r²SCAN+SOC gives monoclinic TiTaSi2 in No. 10 a density of states within about 0.2 eV of the Fermi energy of 0.696 states/eV per atom and a ⟨v_F⟩ of 4.561 10⁵ m/s. r²SCAN+D3(BJ) predicts that monoclinic Hf3Se4Te2 in No. 12 has a unit-cell edge length a of 14.72 angstrom, a unit-cell edge length b of 3.831 angstrom, a length of lattice vector c of 9.156 angstrom, a theoretical density of 7.439 g/cm³, an average nearest-neighbor distance of 2.713 angstrom and a β (conventional cell) of 106.9 °. GGA-PBEsol predicts that orthorhombic CaAgCuSi2 in No. 22 has a density of states within about 0.4 eV of the Fermi energy of 0.308 states/eV per atom and a highest Γ-point phonon frequency of the simulation cell of 442.4 cm⁻¹. GGA-PBEsol predicts that tetragonal YZnIn5 in No. 123 has a volume per atom of 23.6 Å3/atom. GGA-PBEsol gives monoclinic ordered SrBr0.25Cl1.75 in No. 6 a heat of formation of -2.52 eV atom⁻¹. MN15-L gives orthorhombic Ga2Al2Sb3As in No. 25 a hole conductivity effective mass (directional harmonic mean) of 0.182 m_0. GGA-PBEsol predicts that tetragonal Ba2CrVSO5 in No. 107 (remark: not the ground state) has a total magnetic moment per atom of 0.30 μB/atom. r²SCAN predicts that monoclinic ordered Sn0.125Si0.875 in No. 8 ((001) in-plane biaxial strain of +1.6%) has a strain energy of 6.121 meV/atom and a direction-averaged in-plane stress σ_ip (positive for tension) of 2.765 GPa.